DFT results

Formula; System; Method; Remark; ΔE_sub [eV]
β-Y₂Si₂O₇; Hf on the Y site, 1 out of 6; rSCAN; doubtful: it includes the strain energy of another functional's geometry; 2.73